Computed values

1. diamond(100) slab with H surface coverage of 19.8 atoms per square nanometre, built from the bare (2×1) surface with symmetric dimers, removal of one surface atom as CH4(g), 1.01 nm² surface cell: RPBE//r2SCAN+rVV10 (remark: not checked against measurements; a rebuilt layer, which a real surface needn't reach; an upper bound; r2SCAN+rVV10's magnetism here may be an artefact) removal energy (at the easiest site found, with any ligands taken from the surface) -0.60 eV
2. the first intermediate in the aqueous cleavage of the Sb-O bond of Sb(OH)2-OSb(OH)2 (a cluster model of the native oxide of a III-V compound of Sb) by HF2⁻, 3 further explicit waters, etchant at 1 mol/L, associative path; at this point: adduct: B3LYP-D4/C-PCM Sb-O distance (bond to the leaving group) 2.050 Å, Sb-F distance (new bond) 2.469 Å, angle between the new bond and the bond to the leaving group 81 degrees